1. MgZn₆Ga₂(010) surface (space group #71), 11.1 Å thick layer: r²SCAN surface energy 0.96 J/m²
2. HRhS₂ (space group #31), atomically thin sheet, 1 ML: TM (remark: doubtful) mean electron mass 0.18 electron masses
3. TeSe(001) surface (space group #19), 11.0 Å thick layer: PBEsol surface energy 0.19 J/m²
4. TaWSSe₃ (space group #8), substitutional P on the Se site (P_Se) (site 1 of 6), sublattice concentration 1/12: r²SCAN+D3(BJ) density of states within about 0.4 eV of the Fermi level 0.321 states/eV per atom
5. ordered PbS₀.₂Te₀.₈(100) surface (space group #12), 12.9 Å thick layer: HSE06 calculated smallest direct gap 1.476 eV
6. La₅Ag₄Cu (space group #123): r²SCAN lattice constant a 3.752 Å, lattice constant c 19.19 Å, density 7.312 g/cm³, mean distance to the nearest neighbour 3.257 Å, shortest distance between two atoms 3.176 Å
7. BaSrSi (space group #216), neutral Sr vacancy (V_Sr), 24-atom host supercell: PBEsol (remark: doubtful: the moment doesn't fit the electron count, so bands are partly filled on this k-mesh) net spin moment of the cell 0.666 μB, largest spin moment on one atom 0.078 μB
8. ordered GaTe₀.₃₇₅Se₀.₆₂₅ (space group #8), atomically thin sheet, 1 ML: r²SCAN+D3(BJ) energy of formation -0.50 eV per atom
9. scheelite-type SrZnF₄: HSE06 lattice constant a 5.493 Å, lattice constant c 11.75 Å, density 4.291 g/cm³, mean distance to the nearest neighbour 2.028 Å, shortest distance between two atoms 1.935 Å [observed: a = 5.44, c = 11.645 Å (scheelite)]
10. ordered BaSe₁.₅S₀.₅ (space group #1), substitutional N on the S site (N_S), x_N = 16.7%: HSE06 calculated widest gap near the Fermi level 1.503 eV, calculated gap between filled and empty levels 1.503 eV, net spin moment of the cell 1 μB, largest spin moment on one atom 0.571 μB
11. MgInVCl₆ (space group #149): PBEsol (remark: without LO-TO splitting) top optical phonon 329 cm⁻¹
12. YPdAl (space group #62): r²SCAN volume 19.8 Å³ per atom
13. Sc₂Ni₂Se₇ (space group #227): LDA (remark: doubtful: it includes the strain energy of another functional's geometry) energy of formation -0.84 eV per atom
14. Al8C3N4 (space group R-3m), F substituting for N (site 2 of 2), 1 in 12: r²SCAN+D4 density of states within about 0.4 eV of the Fermi level 0.079 states/eV per atom
15. AgO (space group #15): r²SCAN lattice constant a 13.46 Å, lattice constant b 3.441 Å, lattice constant c 5.616 Å, density 6.935 g/cm³, mean distance to the nearest neighbour 2.028 Å, mean distance from Ag to its 2 nearest neighbours 2.033 Å [observed: AgO (P21/c): density 7.4 g/cm³ (pycnometer)]
16. CdNb₂O₆ (space group #38): PET-OMAD-S+D3(BJ) (machine-learned potential) shear modulus (Hill average) 9.32 GPa, Young's modulus (Hill average) 26.49 GPa, highest zone-centre vibration of the computed cell 957.5 cm⁻¹, Poisson's ratio (Hill average) 0.421, longitudinal speed of sound in a polycrystal 4.210 km/s, transverse speed of sound in a polycrystal 1.558 km/s
17. W5Mo7 (space group P2/m), neutral W vacancy (site 4 of 4), 24-atom cell, Mo-rich: PET-OMat-S (machine-learned potential) defect formation energy 3.14 eV
18. ordered Mg₀.₅Zn₀.₅Se(100) surface (space group #31), 10.2 Å thick layer: vdW-DF-cx calculated band gap 2.38 eV
19. ScFe5Ga7 (space group Imm2), neutral H interstitial, 26-atom cell: HSE06 density of states within about 0.4 eV of the Fermi level 0.271 states/eV per atom, spin polarisation near the Fermi level -22.03 %, net spin moment of the cell 25.14 μB, largest spin moment on one atom 2.963 μB
20. SbSe₂ (space group #166), atomically thin sheet, 1 ML: rVV10 energy of formation 0.00 eV per atom
21. GaTaO₄ (space group #109): MACE-MPA-0 (machine-learned potential) bulk modulus 193 GPa
22. Ca₄MgAg₃ (space group #123), neutral Ca vacancy (V_Ca), 32-atom host supercell: r²SCAN density of states within about 0.4 eV of the Fermi level 0.657 states/eV per atom
23. InGaAl₃Sb₅(112̄0) surface (space group #160), 4.4 Å thick layer: PBEsol surface energy 0.47 J/m²
24. BaPtSi₃ (space group #107), neutral Pt-on-Si antisite defect (Pt_Si) (5-fold site), 25-atom supercell, referenced to the pure elements: r²SCAN defect formation energy -1.20 eV